Calculated properties

According to HSE06 with spin–orbit coupling, GaP0.1875Sb0.8125/In0.25Al0.75Sb, (001) orientation, at the in-plane lattice constant of GaSb has a band offset CBM(second layer) − CBM(first layer) of 0.602 eV, a band offset VBM(first layer) − VBM(second layer) of 0.197 eV, a calculated band gap of the first layer of 0.463 eV and a calculated band gap of the second layer of 1.262 eV.
According to r²SCAN+rVV10, the orthorhombic SrY2O4(001)/cubic Ca3BiN(110) interface has a W_sep of 0.76 J/m², a minimum interfacial distance of 2.38 Å and an interfacial dipole shift of 0.11 eV.
At the r2SCAN meta-GGA level, Ge_Si at the CoSi2(110)/Si(110) interface (1.59×10¹⁴ per cm²) (remark: the contact is strongly strained; an idealized interface; this method failed its lab check) shows an E(Si site, interior of Si) − E(main interface site) of 0.01 eV, a ΔE vs. main interface site (Si site, atomic layer 5 of Si) of 0.01 eV, an energy change on moving the impurity from the main interface site to a substitutional site in the third atomic layer of Si of 0.00 eV, an E(Si site, 2nd atomic layer of Si) − E(main interface site) of 0.00 eV, an energy change on moving the impurity from the main interface site to a substitutional site in the first silicon atomic layer of 0.02 eV and a relative energy (Si site in bulk-like CoSi2 vs. main interface site) of 0.67 eV.
At the r²SCAN+rVV10 level, the orthorhombic NiGe(101)/cubic TaRuSb(110) interface (remark: this method failed a lab check: work of separation) shows a W_sep of 3.04 J/m².
According to r²SCAN+rVV10, Pm-3m NbRh3(111) on P42/mnm TiO2(101) has a minimum interfacial distance of 1.96 Å and an interfacial dipole shift of 0.27 eV.
According to r²SCAN+rVV10, the hexagonal AlN(10-10)/cubic RuAl(100) interface (remark: an idealized interface; this method failed its lab check) has a clamped-ion inverse interface capacitance of -2.1 m²/F and a ΔEOT (frozen ions) of -0.7 Å.
According to r2SCAN meta-GGA, the amorphous HfO2–Hf3Ga interface (remark: a learned potential made the glass; this method failed a lab check: effective work function on HfO₂) has an eWF of 3.614 eV.
According to r²SCAN+rVV10, the cubic InSb(110)/cubic Th3Sb4(110) interface has a W_sep of 1.06 J/m², a minimum interfacial distance of 2.79 Å and an interfacial dipole shift of 0.03 eV.
At the r²SCAN+rVV10 level, the cubic Na2O(111)/orthorhombic InS(010) interface shows a W_sep of 0.36 J/m², a minimum interfacial distance of 2.94 Å and an interfacial dipole shift of -1.99 eV.
At the r²SCAN+rVV10 level, I41/amd YSi2(101) on Fm-3m ZrO2(111) (remark: this method failed a lab check: work of separation) shows a W_sep of 0.98 J/m².
At the r2SCAN meta-GGA level, the amorphous Al2O3–crystalline W3AlC4 interface, with 2 O/nm² at the interface (remark: a learned potential made the glass) shows a work function of the separated electrode of 4.891 eV and an unrelaxed work of separation of 1.969 J/m².
According to r²SCAN with hybrid band edges, GaN with an amorphous Ba0.9La0.1O1.05 overlayer (remark: a learned potential made the glass; this method failed a lab check: barrier for electrons) has a conduction band offset (CBO, the insulator minus the semiconductor) of 0.854 eV.
According to r²SCAN with HSE06 band edges, the amorphous HfO2–crystalline Ir interface (remark: a learned potential made the glass; doubtful) has a Schottky barrier to the valence band of 2.796 eV.
According to r2SCAN meta-GGA, GaAs with an amorphous B0.6Ti0.4O1.7 overlayer (remark: a learned potential made the glass; this method failed its lab check) has a dielectric film density of 2.313 g/cc and an insulator ε_∞ of 2.945.
According to a dielectric-dependent hybrid with spin–orbit coupling, SrTiO3/KTaO3 on K0.5Ag0.5Ta0.25Sb0.75O3(001) has a band offset VBM(first layer) − VBM(second layer) of 0.454 eV, a calculated band gap of the first layer of 3.428 eV and a calculated band gap of the second layer of 3.822 eV.
At the r2SCAN meta-GGA level, the amorphous ZrO2–Ta3Y interface (remark: a learned potential made the glass) shows a work function of the separated electrode of 3.034 eV and an unrelaxed work of separation of 3.869 J/m².
At the r2SCAN meta-GGA level, the Dy/AlSb(110) interface shows an interfacial energy per unit area (γ_int) of -1.57 J/m².
At the r²SCAN with HSE06 band edges level, the Zr2Si/Si(100) interface, with interfacial Al (remark: this method failed its lab check) shows a Schottky barrier to the conduction band of 0.39 eV and a Schottky barrier to the valence band of 0.73 eV.
At the r²SCAN+rVV10 level, the cubic ZnTe(110)/cubic Na3OCl(110) interface shows a W_sep of 1.04 J/m², a minimum interfacial distance of 1.92 Å and an interfacial dipole shift of 3.65 eV.
According to r²SCAN+rVV10, the W(110) (Pm-3n)/cubic BN(110) interface (remark: this method failed a lab check: work of separation) has a W_sep of 2.98 J/m².
According to r²SCAN+rVV10 with HSE06 band edges, the W(110)–1L-PbI2 interface (remark: the sheet didn't stay whole; this method failed a lab check: a barrier's change between two contacts, against spectra) has a Schottky barrier to the valence band of 1.23 eV.
At the r²SCAN+rVV10 level, P42/mnm MoO2(100) on Fm-3m Li2Te(110) (remark: this method failed a lab check: work of separation) shows a W_sep of 0.73 J/m².
At the r²SCAN+rVV10 with HSE06 band edges level, orthorhombic Zn2SnO4(010) [spinel (110)]/cubic BAs(110) shows a band offset VBM(film) − VBM(substrate) of -2.58 eV and a band offset CBM(film) − CBM(substrate) of -1.52 eV.
According to r²SCAN+rVV10 with dielectric-dependent hybrid r²SCAN band edges, tetragonal HgCdTe2(001) [zincblende (100)]/cubic CdTe(100) (remark: not checked against measurements) has a band offset VBM(film) − VBM(substrate) of 0.32 eV and a band offset CBM(film) − CBM(substrate) of -0.80 eV.